gas-phase silylation Ni(tmeda)Cl2 + SiHCl3 → Ni(SiCl3)(tmeda)Cl + HCl, tmeda: tetramethylethylenediamine | ωB97M-V//ωB97X-D3(BJ) (ωB97X-V for some structures) | Eckart transmission coefficient for the highest-energy transition state at 100 °C 1 | Eckart transmission coefficient for the highest-energy transition state at 200 °C 1 | Eckart transmission coefficient for the highest-energy transition state at 300 °C 1 | Eckart transmission coefficient for the highest-energy transition state at 400 °C 1
the gas-phase protolysis SiH2I2 + (CH3)2NNH2 → SiHI2NHN(CH3)2 + H2 | ωB97M-V//ωB97X-D3(BJ) | Eckart transmission coefficient for the highest-energy transition state at 100 °C 8.5 | Eckart transmission coefficient for the highest-energy transition state at 200 °C 3.1 | Eckart transmission coefficient for the highest-energy transition state at 300 °C 2 | Eckart transmission coefficient for the highest-energy transition state at 400 °C 1.7